When MnFe6Co (I4/mmm) is calculated with r2SCAN+rVV10 (remark: doubtful: it includes the strain energy of another functional's geometry), the ΔE relative to the P4/mmm ordered structure (0% unlike pairs) is -4.250 meV per atom.